DFT results

* cesium holmium zinc selenide CsHoZnSe$_3$ [Cmcm, orthorhombic], at 300 K: r2SCAN+rVV10 lattice thermal conductivity κ$_L$ in the a direction 2.7 W/(m K), lattice thermal conductivity along [010] 0.70 W/(m K), κ$_{ph}$ ∥ c 1.5 W/(m K)
* strontium calcium bismuth nitride SrCa$_2$BiN [P4/mmm, tetragonal], at 600 K: r2SCAN+rVV10 lattice thermal conductivity κ$_L$ in the a direction 2.3 W/(m K), lattice thermal conductivity along [010] 2.3 W/(m K), κ$_{ph}$ ∥ c 1.8 W/(m K)
* zinc gallium aluminum sulfide ZnGaAlS$_4$ [I$\bar{4}$, tetragonal], at 300 K: r2SCAN phonon thermal conductivity (κ$_{ph}$) 13 W/(m K), k$_L$ (no isotope scattering) 14 W/(m K), κ$_L$ at 100 nm grain size 5.3 W/(m K), phonon thermal diffusivity D$_{ph}$ 7.6 mm²/s, isochoric heat capacity per unit volume 1.73 MJ/(m³ K), specific-heat-weighted anharmonic phonon linewidth in percent of frequency 0.82
* Sr2SnO(PO4)2 [C2/c], at 600 K: r2SCAN lattice thermal conductivity κ$_L$ in the a direction 1.4 W/(m K), lattice thermal conductivity along [010] 1.1 W/(m K), κ$_{ph}$ ∥ c 1.2 W/(m K)
* Ba$_3$Ge$_6$O$_{12}$N$_2$ [P$\bar{3}$, trigonal], at 600 K: r2SCAN lattice thermal conductivity κ$_L$ in the a direction 1.3 W/(m K), lattice thermal conductivity along [010] 1.3 W/(m K), κ$_{ph}$ ∥ c 0.78 W/(m K)
* Al2SbAs [P-4m2], at 300 K: r2SCAN+rVV10 phonon thermal conductivity (κ$_{ph}$) 51 W/(m K), k$_L$ (no isotope scattering) 52 W/(m K), κ$_L$ at 100 nm grain size 16 W/(m K), phonon thermal diffusivity D$_{ph}$ 35 mm²/s, isochoric heat capacity per unit volume 1.44 MJ/(m³ K), specific-heat-weighted anharmonic phonon linewidth in percent of frequency 0.25
* iron sulfide FeS [Cmme, orthorhombic], at 300 K: r2SCAN+rVV10 lattice thermal conductivity κ$_L$ in the a direction 20 W/(m K), lattice thermal conductivity along [010] 22 W/(m K), κ$_{ph}$ ∥ c 2.7 W/(m K) [experimental value: FeS (phase not stated): thermal conductivity = 1.05 W/(m K)]
* KNdGeS4 [P21], at 600 K: r2SCAN+rVV10 lattice thermal conductivity κ$_L$ in the a direction 0.75 W/(m K), lattice thermal conductivity along [010] 0.60 W/(m K), κ$_{ph}$ ∥ c 0.39 W/(m K)